{"compound": "SnSi7", "space_group": "P-43m, cubic", "method": "r2SCAN meta-GGA", "bulk modulus [GPa]": 87}
{"compound": "Mg2Zn2S3Se", "space_group": "Amm2", "system": "+2% biaxial strain in the (100) plane", "method": "GGA-PBE", "cell length a [Å]": 3.921, "lattice constant b [Å]": 8.149, "cell length c [Å]": 11.54, "crystallographic density D_x [g/cm^3]": 3.193, "mean NN distance [Å]": 2.432, "minimum first-shell distance around S [Å]": 2.396}
{"compound": "B2 IrAl", "space_group": "Pm-3m, cubic", "method": "WC", "mean Fermi speed [10⁵ m/s]": 4.325, "polarization-averaged intraband plasma energy [eV]": 4.387, "ρ_0λ averaged over transport directions [10⁻¹⁶ Ω m²]": 22.81}
{"compound": "tetragonal PbTiO3", "space_group": "P4mm", "system": "+0.8% uniaxial strain along [110]", "method": "r2SCAN meta-GGA", "calculated direct gap E_g,dir [eV]": 2.773}